First-principles data

compound & case & method & remark & initial-state Zn 1s binding-energy shift (relative to its element's mean in the defect-free film) [eV] & initial-state Zn 1s binding-energy shift (relative to the same atom without the defect) [eV] \\
\hline
amorphous In-Zn oxide (In:Zn = 1:5) & Zn atom (bonded to 4 O; 2.70 Å from the defect) at interstitial H (charge -1; as H on metal; nearest metals Zn at 1.6 Å, Zn at 1.6 Å, Zn at 2.6 Å, Zn at 2.7 Å and Zn at 2.9 Å) & r²SCAN & not checked against measurements; a learned potential made the glass; the structure isn't a minimum in HSE06; usually not the lowest form at this charge; includes a lasting rearrangement of the glass; without the cell's charged background, about 0.2 eV higher per unit of positive charge; with the core hole its sign may differ & -0.09 & 0.07 \\